DFT results

We ran r2SCAN+rVV10 on CaY2Te4 (Cmcm) and found that its electron mass (along a) is 0.24 m_e, its electron mass (along b) is 0.87 m_e and its electron mass (along c) is 1.4 m_e.
We ran r2SCAN+U on Na2V3O5(PO4)2 (Pccn) and found that its electron mass (along b) is 8.0 m_e and its electron mass (along a) is 9.4 m_e.
We ran DFT (r2SCAN) on Ca2AsH (P4/nmm) and found that its electron mass (in the ab plane) is 0.71 m_e and its electron mass (along c) is 0.47 m_e.
We ran DFT (r2SCAN) on cesium potassium magnesium hydride (CsKMgH₄) (Cmcm, no. 63) and found that its electron mass (along a) is 0.61 m_e, its electron mass (along c) is 0.66 m_e and its electron mass (along b) is 1.2 m_e.
We ran r2SCAN+rVV10 on Al₂La₆SiSe₁₄ (P3, no. 143) and found that its electron mass (in the ab plane) is 0.87 m_e and its electron mass (along c) is 0.90 m_e.
When AgHg2I (R3m) is calculated with r2SCAN+rVV10, the electron mass (in the ab plane) is 0.50 m_e and the electron mass (along c) is 2.4 m_e.
When PmCsSiO₄ (P2₁/m, no. 11) is calculated with DFT (r2SCAN), the electron mass (along b) is 0.47 m_e, the electron mass (at 19° from a) is 0.56 m_e and the electron mass (at 19° from the normal to the ab plane) is 0.63 m_e.
When CsKNaBi (P-3m1) is calculated with r2SCAN+rVV10, the electron mass (in the ab plane) is 0.12 m_e and the electron mass (along c) is 0.19 m_e.
When Na2AgYCl6 (R3) is calculated with r2SCAN+rVV10, the electron mass (in the ab plane) is 1.2 m_e and the electron mass (along c) is 1.2 m_e.
We ran r2SCAN+rVV10 on Sr4PI5 (C2/m) and found that its electron mass (along b) is 0.51 m_e, its electron mass (at 17° from a) is 0.58 m_e and its electron mass (at 17° from the normal to the ab plane) is 0.69 m_e.
When RbLiTeS3 (Cmcm) is calculated with r2SCAN+rVV10, the electron mass (along c) is 0.052 m_e and the electron mass (along a) is 1.5 m_e.
When AgRuO4 (P-1) is calculated with DFT (r2SCAN), the electron mass (at 10° from [1−11]) is 1.8 m_e, the electron mass (at 12° from [11−1]) is 3.5 m_e and the electron mass (at 10° from [011]) is 9.8 m_e.
We ran r2SCAN+rVV10 on C₇H₄BrN₃O₂ (P2₁/c, no. 14) and found that its electron mass (at 20° from [10−1]) is 1.3 m_e, its electron mass (along b) is 8.8 m_e and its electron mass (at 36° from the normal to the bc plane) is 12 m_e.
We ran DFT (r2SCAN) on strontium platinum sulfide (SrPtS₃) (Pnma, no. 62) and found that its electron mass (along b) is 0.38 m_e, its electron mass (along c) is 4.1 m_e and its electron mass (along a) is 5.7 m_e.
When C₄H₁₆In₂N₂S₇Sb₂ (C2/c, no. 15) is calculated with r2SCAN+rVV10, the electron mass (at 15° from c) is 1.1 m_e, the electron mass (along b) is 1.9 m_e and the electron mass (at 15° from the normal to the bc plane) is 3.6 m_e.
When thallium chromium uranium sulfide (Tl₂Cr₂US₆) (C2/m, no. 12) is calculated with DFT (r2SCAN), the electron mass (along a) is 0.82 m_e and the electron mass (along b) is 0.96 m_e.
When SrTe₃O₈ (C2/c, no. 15) is calculated with DFT (r2SCAN), the electron mass (at 10° from the normal to the bc plane) is 0.35 m_e, the electron mass (at 10° from c) is 0.88 m_e and the electron mass (along b) is 1.1 m_e.
When YOAt (P4/nmm) is calculated with r2SCAN+rVV10, the electron mass (in the ab plane) is 2.3 m_e and the electron mass (along c) is 0.96 m_e.
When Rb3LaAc2S6 (C2/m) is calculated with r2SCAN+rVV10, the electron mass (at 13° from [10−1]) is 0.66 m_e and the electron mass (across that direction) is 0.62 m_e.
We ran r2SCAN+rVV10 on ordered Rb₂Te₀.₅S₀.₅ (P4/mmm, no. 123) and found that its electron mass (in the ab plane) is 0.37 m_e and its electron mass (along c) is 0.32 m_e.
We ran DFT (r2SCAN) on francium magnesium hydride (Fr₂Mg₃H₈) (C2/m, no. 12) and found that its electron mass (at 12° from [10−1]) is 0.41 m_e, its electron mass (along b) is 0.48 m_e and its electron mass (at 29° from the normal to the ab plane) is 0.50 m_e.
When TaCs₂Br₄F₂ (C2/m, no. 12) is calculated with r2SCAN+rVV10, the electron mass (along b) is 13 m_e and the electron mass (along a) is 15 m_e.
When potassium lithium lutetium antimonide (K₂LiLuSb₂) (Ibam, no. 72) is calculated with r2SCAN+rVV10, the electron mass (along c) is 0.56 m_e, the electron mass (along a) is 2.1 m_e and the electron mass (along b) is 4.6 m_e.
When Ca₂Te₃O₈ (P1̄, no. 2) is calculated with DFT (r2SCAN), the electron mass (at 10° from [101]) is 0.85 m_e, the electron mass (at 17° from [10−1]) is 3.6 m_e and the electron mass (at 5° from the normal to the ac plane) is 10 m_e.